DFT results

With HSE06, we obtain for In incorporated on the Ag sublattice in AgLa4Mg3 (space group #123) (1 of 4 replaced) a DOS within ~0.4 eV of EF of 0.859 states/eV per atom. Calculations on Al3Ni2U (space group #65) with PBEsol yield a DOS within ~0.4 eV of EF of 1.158 states/eV per atom and a largest single-site spin moment (m_max) of 1.599 μ_B. With HSE06, we obtain for In incorporated on the Mg sublattice in HfMgNiZn (space group #216) (1 of 8 replaced) a DOS within ~0.4 eV of EF of 0.367 states/eV per atom. Calculations on In substituting for Mg (site 2 of 2) in Mg2ZrFeRh4 (space group P4/mmm) (1 in 8) with optB88-vdW yield a DOS within ~0.4 eV of EF of 0.483 states/eV per atom, a spin polarisation of the electronic states near the Fermi level of -39.42 %, a total spin magnetic moment of the cell of 17.16 μ_B and a largest single-site spin moment (m_max) of 3.180 μ_B. Calculations on a neutral Ag vacancy defect in Ag2RuZn5 (space group #69) (periodic cell with 32 atoms) with PBEsol yield a DOS within ~0.4 eV of EF of 0.363 states/eV per atom. Calculations on BNi2 (space group #140) with r2SCAN yield a DOS within ~0.4 eV of EF of 0.617 states/eV per atom. With r2SCAN, we obtain for Al incorporated on the Ga sublattice (site 1 of 3) in AuGa4Y2Zn3 (space group #21) (1 of 12 replaced) a DOS within ~0.4 eV of EF of 0.302 states/eV per atom. Calculations on TiSnSe2Te2 (space group P2/m) with LDA yield a DOS within ~0.4 eV of EF of 0.485 states/eV per atom. With PBEsol, we obtain for ordered Sn0.5Ge0.5 (space group #2) a DOS within ~0.4 eV of EF of 0.083 states/eV per atom. With optB88-vdW, we obtain for CdCuTi4 (space group #65) a DOS within ~0.4 eV of EF of 0.989 states/eV per atom. With LDA, we obtain for CaMnAsH (space group P4/nmm) a DOS within ~0.4 eV of EF of 0.587 states/eV per atom, a spin polarisation of the electronic states near the Fermi level of -12.26 % and a largest single-site spin moment (m_max) of 3.735 μ_B. With HSE06, we obtain for a neutral vanadium vacancy defect (next to 4 Pd and 10 V) in PdV7 (space group #139) (periodic cell with 32 atoms) a DOS within ~0.4 eV of EF of 0.766 states/eV per atom.